{"formula": "RaMnO₃", "sg": "P6₃/mmc, #194", "xc": "DFT-r2SCAN", "mean-field transition temperature TMF [K]": 557, "Curie-Weiss temperature θCW [K]": -521}
{"formula": "Sr₂Pd₂Ga₃", "sg": "C2/m, #12", "xc": "DFT-r2SCAN", "Vzz(Sr) [×10²¹ V/m²]": -8.66, "ηQ(Sr)": 0.58, "absolute value of eQV_zz/h at the strontium nucleus [MHz]": 63.9, "highest NQR transition frequency for Sr [MHz]": 10.4, "Vzz(Pd) [×10²¹ V/m²]": 8.86, "ηQ(Pd)": 0.61}
{"formula": "Cs₃InCl₄", "sg": "Cmcm, #63", "xc": "r2SCAN+rVV10", "shortest In–Cl bond length [Å]": 2.92, "shortest Cs–Cl bond length [Å]": 3.43}
{"formula": "K₂OsBr₄Cl₂", "sg": "C2/m, #12", "xc": "r2SCAN+rVV10 shifted to the HSE06 gap", "refractive index n for 589 nm light polarised at 7° to the c axis": 2.14, "refractive index for 589 nm light polarised parallel to the b-axis": 2.18, "n(589 nm) nearly ⊥ bc": 2.26}